First-principles data

We ran RPBE on interstitial O atom at the asymmetric Σ75 interface joining (3 $\bar{4}$ 0) and (2 $\bar{1}$1 10) faces of fcc Ir grains, 52.2° misorientation (site ranked 120 of 132 from the most stable by a learned potential, 0.9 solute atoms per nm²) (remark: not checked against measurements) and found that its segregation energy E$_{seg}$, referenced to the lowest-energy site in bulk Ir (negative means segregation is favorable) is 0.40 eV.
When H diffusion along the coincidence interface of Ir(111) with β-Si3N4(0001) (matched at 25:3 surface cells, rotated by 30°, Si3N4 strained by 3.2% and 3.2%) is calculated with r2SCAN (remark: this method missed its lab check; an idealized interface; some host atoms leave their sites in the lowest form), the segregation energy referenced to the solute's lowest-energy site in bulk Ir (negative values favor segregation) is -2.03 eV.
We ran r2SCAN on W diffusion along the Si-terminated 3C-SiC(111)/Ir(111) coincidence interface (matched at 4:3 surface cells, rotated by 30°, SiC strained by 1.9% and 1.9%) (remark: this method missed its lab check; an idealized interface) and found that its segregation energy referenced to the solute's lowest-energy site in bulk Ir (negative values favor segregation) is -0.05 eV.